Calculated properties

Q: What does BSE on r²SCAN give for CsSnS3 (space group P-1) (element: S, site: S2)?
A: The Bethe-Salpeter exciton binding energy E_b of the first S 1s absorption peak is 1.1 eV and the S K-edge XLD is 0.53 Mb.

Q: What does BSE on r²SCAN give for Bi2Sn2S5 (space group Pnma) (element: S)?
A: The Bethe-Salpeter exciton binding energy E_b of the first S 1s absorption peak is -0.7 eV and the S K-edge XLD is 0.19 Mb.

Q: What does BSE on r²SCAN give for HgZn₂S₃ (space group Fdd2) (element: S, site: S2)?
A: The Bethe-Salpeter exciton binding energy E_b of the first S 1s absorption peak is -0.5 eV and the S K-edge XLD is 0.03 Mb.